DFT results

| Crystal | Symmetry | Method | Result |
|---|---|---|---|
| LaNi₅In₇ | Imm2, orthorhombic | r2SCAN meta-GGA | reflectance (450 nm) 51 %; reflectance (550 nm) 50 %; reflectance (633 nm) 51 %; reflectance (650 nm) 52 % |
| La3As2S | Immm | r2SCAN+rVV10 | states at the Fermi level per eV per atom of its element (La 5d) 0.44; states at the Fermi level per eV per atom of its element (La 4f) 0.073; states at the Fermi level per eV per atom of its element (As 4s) 0.001; states at the Fermi level per eV per atom of its element (As 4p) 0.076; states at the Fermi level per eV per atom of its element (S 3p) 0.038 |
| ZnH₂C₄O₄ | C2/c, monoclinic | r2SCAN meta-GGA | bulk modulus 16 GPa |
| Na3Ca2NbS6 | C2/m | r2SCAN meta-GGA | electron density of states mass 2.1 m_e; effective density of conduction states at 300 K 7.7e+19 per cm³; distance to the next conduction band 0.14 eV; hole mass 1.1 m_e; hole density of states mass 1.8 m_e; effective density of valence states at 300 K 6.1e+19 per cm³ |
| KMnP₃O₉ | R3, rhombohedral | r2SCAN+U shifted to the HSE06 gap | onset of direct absorption at 1 per μm 6.45 eV; calculated onset above band gap 1.15 eV; onset of direct absorption at 10 per μm 8.47 eV; direct absorption at 589 nm 0.00 per μm; efficiency of an ideal solar cell 0.5 μm thick by direct absorption 0.0 % |
| Pb₃Zr₂TiO₉ | Cm, monoclinic | r2SCAN meta-GGA | elastic constant (C11) 158 GPa; elastic constant (C12) 63.3 GPa; elastic constant (C13) 101 GPa; elastic constant (C22) 229 GPa; elastic constant (C23) 98.1 GPa; elastic constant (C33) 206 GPa |
| Zr₂AuAl₂ | C2/m, monoclinic | r2SCAN meta-GGA | shear modulus 62.6 GPa; Young's modulus 161 GPa; Poisson ratio 0.29; density 7.51 g/cm³; hydrostatic bulk modulus 126 GPa; universal anisotropy index 0.39 |
| PdCu₆Zn₂ | C2/m, monoclinic | r2SCAN meta-GGA | electrons per atom (filled shells, Pd 4d) 9.6; band centre from the Fermi level (filled shells, Pd 4d) -3.34 eV; electrons per atom (filled shells, Cu 3d) 9.8; band centre from the Fermi level (filled shells, Cu 3d) -3.07 eV; electrons per atom (filled shells, Zn 3d) 10; band centre from the Fermi level (filled shells, Zn 3d) -7.63 eV |